TiZnAl (space group P-6m2) by HSEsol => calculated energy gap 0.00 eV
In2AlGaTe2Se2 (space group P1) by r2SCANh => calculated energy gap 1.18 eV
Sr2AgAs (space group R-3m) by DFT-HSE06 => calculated energy gap 0.80 eV
Co2RhNi3Mg6 (space group Immm) by HSEsol => calculated energy gap 0.00 eV
KRb4CuO2Se (space group P4/mmm) by GW (G₀W₀@r2SCAN) => calculated energy gap 2.22 eV
AgCu2Sn2 (space group P-6m2) by DFT-HSE06 => calculated energy gap 0.00 eV
Sc2TiGeO7 (space group Cm) by DSH => calculated energy gap 7.56 eV
Ga3NP2 (space group I-4m2), -1% uniaxial strain along [001] by GLLB-SC => calculated energy gap 1.01 eV
Pd2AsTe (space group P-6m2) by DFT-HSE06 => calculated energy gap 0.00 eV
γ-InSe, -0.8% [11-20] uniaxial strain by r2SCANh => calculated energy gap 1.31 eV; vs experimental value: unstrained InSe (γ, R3m): band gap = 1.25 eV (single crystal, 298 K, PL peak energy, exfoliated multilayer flake about 20 nm thick, photoluminescence)
MgS (space group P4_2/mnm) by DFT-HSE06 => calculated energy gap 4.53 eV
CeCoSiGe2 (space group I4mm) by DFT-HSE06 => calculated energy gap 0.00 eV